First-principles data

[HISS] P on Si's site near the interface of SiO2 on Si0.75Ge0.25(001) strained to Si, 1.1 Å into the amorphous SiO2 from interface 1, at a site bonded to 4 O (remark: one site in one model; one charge is only metastable; the same calculation in HSE06 missed its lab check): ε(+1/0) − E_VBM, Si0.75Ge0.25 = 2.09 eV, ε(+1/-1) − E_VBM, Si0.75Ge0.25 = 1.23 eV
[TASK] V_Ge near the interface of HfO2-capped SiO2 on Si0.75Ge0.25(001) strained to Si, 4.5 Å into the Si0.75Ge0.25 from interface 4, the lower (001) face of Si0.75Ge0.25 against SiO2, at a site bonded to 1 Ge + 3 Si (remark: one site in one model; one charge is only metastable; a nearby site is lower; a lower state of another sort isn't counted; not converged with the cell's size; the same calculation in HSE06 missed its lab check): ε(+2/+1) − E_VBM, Si0.75Ge0.25 = -0.49 eV, ε(+1/0) − E_VBM, Si0.75Ge0.25 = -0.04 eV
[DFT-r2SCAN] Au on Si's site near the interface of pseudomorphic Si0.75Ge0.25 on Si(001), 2.0 Å into the Si from interface 1, at a site bonded to 4 Si (remark: one site in one model): ε(0/-1) − E_VBM, Si0.75Ge0.25 = 0.22 eV